First-principles data

- 1T-TiSe2, germanium at the selenium position, 1/18 substitution: PET-MAD-S 1.6 (machine-learned potential) (remark: doubtful: it includes the strain energy of another functional's geometry) substitution energy 3.09 eV
- LaScNi2Sn2(10-10) surface (No. 164), 15.3 Å slab: DFT (r2SCAN) average distance from each atom to its closest neighbor 2.707 Å, slab thickness between the outermost nuclei 14.34 Å, shortest nearest-neighbor distance 2.471 Å
- CaScPt2Al (No. 119), neutral calcium-on-scandium antisite defect, calculated in a cell of 45 atoms: DFT (PBEsol) D(E) averaged from about 0.4 eV below to about 0.4 eV above E_F 0.547 states/eV per atom
- W2MoReS8 (Imm2), Sb substituting for W, 1 in 4: HISS (remark: doubtful: the average over energy may be far from the value at the Fermi level itself, and can even change the other way) D(E) averaged from about 0.4 eV below to about 0.4 eV above E_F 0.200 states/eV per atom
- ordered Cd0.75Hg0.25Se(010) surface (No. 31), 14.9 Å slab: HISS calculated minimum direct band gap 1.878 eV
- SrCo2GeN(100) surface (No. 63), 7.8 Å slab: r²SCAN+rVV10 D(E) averaged from about 0.2 eV below to about 0.2 eV above E_F 0.723 states/eV per atom
- RhClI2, selenium at the iodine position in a sheet, 1/16 substitution: hybrid DFT (HSE06) E_vac − E_VBM 6.58 eV
- BaSi2 (No. 191), cesium at the barium position, 6.25% Cs substitution: DFT (r2SCAN) unit-cell parameter a 4.116 Å, c-axis length 5.220 Å, average nearest-neighbor distance at the 12-coordinate dopant site 3.622 Å, per-atom volume change ΔV/V_0 1.367 %
- Fe2PtAu(110) surface (No. 123), 5.7 Å slab: DFT (PBEsol) WF 4.94 eV
- AlNbO4(001) surface (No. 13), 9.7 Å slab: TASK electron affinity (EA) 3.15 eV
- Sr2Ag6Sn (No. 164): vdW-DF2 (remark: doubtful: it includes the strain energy of another functional's geometry) formation energy from the elements -0.24 eV atom⁻¹
- TiTe2 (No. 186): DFT-LDA (remark: doubtful: it includes the strain energy of another functional's geometry) formation energy from the elements -0.69 eV atom⁻¹ [measured: TiTe2 (P-3m1): formation enthalpy -50.9 kcal/mol]
- Ga3NPAs (No. 156), neutral arsenic vacancy (site 1 of 2), 36-site supercell, all Δμ = 0 relative to the elemental phases: optPBE-vdW (remark: doubtful: it includes the strain energy of another functional's geometry) ΔE_f 1.28 eV
- MoRuAl4 (No. 65): DFT (r2SCAN) D(E) averaged from about 0.2 eV below to about 0.2 eV above E_F 0.865 states/eV per atom
- GdScO3(010) surface (No. 11), 7.7 Å slab: HSE12s calculated bandgap 4.69 eV
- Ti7Co6 (No. 166): vdW-DF-C09 D(E) averaged from about 0.4 eV below to about 0.4 eV above E_F 1.119 states/eV per atom
- Ta3Ru (No. 123), silver at the ruthenium position, 1/8 substitution: DFT (PBEsol) substitution energy 2.31 eV
- Ni4S(001) surface (No. 114), 7.5 Å slab: MS1 D(E) averaged from about 0.2 eV below to about 0.2 eV above E_F 1.211 states/eV per atom
- A15 Nb3Al: HISS D(E) averaged from about 0.4 eV below to about 0.4 eV above E_F 1.004 states/eV per atom
- Y6FeIn2 (No. 189): r²SCAN+rVV10 D(E) averaged from about 0.4 eV below to about 0.4 eV above E_F 0.815 states/eV per atom, spin polarization around the Fermi energy 25.47 %, highest spin magnetic moment among all atomic sites 2.656 μB
- LaCuO3 (No. 57): SevenNet-0 (machine-learned potential) minimum optical phonon frequency ω_min at the Γ point (imaginary modes negative) 59.10 cm-1
- Sr2AuN(010) surface (No. 11), 7.8 Å slab: DFT-LDA electron affinity (EA) 3.09 eV
- La2Pt8P (No. 8), neutral platinum vacancy (site 1 of 5), 33-site supercell, all Δμ = 0 relative to the elemental phases: hybrid DFT (HSE06) (remark: doubtful: it includes the strain energy of another functional's geometry) ΔE_f 1.73 eV
- SrCaTe4 (P4/nbm), Lu substituting for Sr, 25% Lu: WC calculated HOMO-LUMO energy gap ΔE_HL 0.000 eV